Simulation summary

We ran DFT (LDA) on Zn2Hg2S2TeSe (space group Pm) (remark: doubtful: it includes the strain energy of another functional's geometry) and found that its ZnHgSSe–ZnHgSTe mixing energy (P3m1 endmembers as reference) is 2.065 meV/atom.